Simulation summary

Q: What does GGA-PBEsol give for Al₂RhRu₂Mo (space group #99)?
A: The formation energy is -0.52 eV atom⁻¹.

Task: estimate the r2SCAN+rVV10 result for ordered Mg₀.₅Zn₀.₅GeAs₂ (space group #7).
Answer: formation energy -0.26 eV atom⁻¹

Q: What does GGA-PBEsol give for GePbSi₂C₃Sn (space group #8)?
A: The formation energy is 0.62 eV atom⁻¹.

Q: What does SevenNet-l3i5 (machine-learned potential) give for ReTa₅ (space group #123)?
A: The formation energy is -0.17 eV atom⁻¹.

Task: estimate the r²SCAN result for Pd2Tl3 (space group P-3m1).
Answer: formation energy -0.18 eV atom⁻¹

Task: estimate the MS0 result for TiCdCu₂S₂Se₂ (space group #42) (remark: doubtful: it includes the strain energy of another functional's geometry).
Answer: formation energy -0.63 eV atom⁻¹

Task: estimate the PET-MAD-S 1.6 (machine-learned potential) result for Hf2MoTiN2 (space group Amm2).
Answer: formation energy -1.22 eV atom⁻¹

Task: estimate the vdW-DF3-opt1 result for ordered Cs₁.₅Rb₀.₅CuAs (space group #6).
Answer: formation energy -0.38 eV atom⁻¹

Task: estimate the GGA-PBEsol result for ordered Na₁.₅Li₀.₅Te (space group #115).
Answer: formation energy -0.90 eV atom⁻¹

Q: What does PET-OMat-S (machine-learned potential) give for Cu₂P (space group #225)?
A: The formation energy is -0.09 eV atom⁻¹.

Q: What does GGA-PBEsol give for AlGaPtRu (space group #216)?
A: The formation energy is -0.67 eV atom⁻¹.

Q: What does optPBE-vdW give for Sr₃Ba₃Se₂Te₄ (space group #5)?
A: The formation energy is -1.94 eV atom⁻¹.